DFT results

r2SCAN meta-GGA predicts that the (112̄0) surface of GdCuGe in P6₃/mmc (8.4 Å slab) has a calculated Eg of 0.00 eV.
HSE03 gives the (100) surface of Pt2Au3Ag2 in C2/m (9.5 Å film) a calculated Eg of 0.00 eV.
r²SCAN0 predicts that Al3GaNPAs2 in Cm has a calculated Eg of 2.23 eV.
DFT (PBEsol) predicts that the (110) surface of MgNi₂H₃ in Cmce (9.9 Å slab) has a calculated Eg of 0.00 eV.
r2SCAN meta-GGA predicts that the (101) surface of Tl₂SeI₄ in I4/mmm (17.6 Å slab) has a calculated Eg of 1.44 eV.
r2SCAN meta-GGA predicts that the (100) surface of ZrPt₇Ge₂ in I4/mmm (6.0 Å slab) has a calculated Eg of 0.00 eV.
PBEsol+DMFT predicts that a (0001) thin film of Ni₂AgIn₂ (~10 Å thick, indexed on the ordered crystal's axes) has a calculated Eg of 0.00 eV.
HSE06 hybrid DFT gives the (0001) surface of MoPt₃Ni₃ in P6₃/m (10.7 Å slab) a calculated Eg of 0.00 eV.
HISS predicts that the (100) surface of GdFe₂B₂ in I4/mmm (7.2 Å slab) has a calculated Eg of 0.00 eV.
DFT (PBEsol) gives a (100) thin film of BaGa₃Al (thickness t ≈ 11 Å) a calculated Eg of 0.00 eV.
PBEsol+DMFT gives RhNi₃ in Pm3̄m a calculated Eg of 0.00 eV.
HSE06+D3 gives Ba₂SI₂ in C2/m a calculated Eg of 3.72 eV.
HSE06 hybrid DFT gives Ir₂Co₃PtAl₂ in Pmmm a calculated Eg of 0.00 eV.
HSE06 hybrid DFT gives a (0001) film of MnAu3 (about 9 Å thick, with Cu for the outermost Au) a calculated Eg of 0.00 eV.
mBEEF gives AgSbS in Pnma a calculated Eg of 0.47 eV.
HSE06 hybrid DFT gives the (101̄0) surface of Hf₆GaBi₂ in P6̄2m (6.6 Å slab) a calculated Eg of 0.00 eV.
r²SCAN+SOC predicts that TaRu3 in R-3m has a calculated Eg of 0.00 eV.
HSE06 hybrid DFT predicts that IrFe₆Ru₂ in Immm has a calculated Eg of 0.00 eV.
r2SCAN meta-GGA gives the (010) surface of BaCaSi in Pnma (5.0 Å slab) a calculated Eg of 0.00 eV.
HSE06 hybrid DFT gives the (112̄0) surface of InAl₃As₃Sb in P3m1 (4.2 Å slab) a calculated Eg of 2.45 eV.
HSE06 hybrid DFT gives the (010) surface of HfNb₂Sn in P2₁/m (3.6 Å slab) a calculated Eg of 0.00 eV.
DFT (PBEsol) predicts that Ag2CdGeTe4 in I-4 has a calculated Eg of 0.00 eV.
HSE06 hybrid DFT predicts that the (101) surface of Zr2TiGe2 in P4/mbm (11.6 Å film) has a calculated Eg of 0.00 eV.
DFT-LDA predicts that the (100) surface of Ba₄GaO in Pmn2₁ (10.6 Å slab) has a calculated Eg of 0.00 eV.
HSE06 hybrid DFT predicts that PrGeSi in Imma has a calculated Eg of 0.00 eV.
HSE12s predicts that YLu₂Sc₃Pd₆ in Immm has a calculated Eg of 0.00 eV.
HSE06 hybrid DFT predicts that Co₅Ir₇ in Cmmm (remark: doubtful: the cell isn't fully relaxed) has a calculated Eg of 0.00 eV.
PBEsol+D3(BJ) gives the (001) surface of MgH2OCl2 in Pnma (16.9 Å film) a calculated Eg of 1.85 eV.
r2SCAN meta-GGA gives the (101̄0) surface of wurtzite CdSe in P6₃mc (3.7 Å slab) a calculated Eg of 2.12 eV. In experiments on bulk CdSe (hexagonal, P63mc), the band gap is 1.8 eV.
DFT-LDA predicts that MgZrNi₂ in Amm2 has a calculated Eg of 0.00 eV.
r2SCAN meta-GGA predicts that CoPd₄Ni₃ in P3m1 has a calculated Eg of 0.00 eV.
HSE06 hybrid DFT predicts that the (101) surface of Zr5AlPb2 in I4/mcm (7.4 Å film) has a calculated Eg of 0.00 eV.